With r2SCAN+rVV10, we obtain for hexagonal ScI₃ (P6₃/mmc) a ΔEf of -1.29 eV atom⁻¹. Experiment gives ScI3 (R-3) a formation enthalpy of -531.7 kJ/mol (298 K).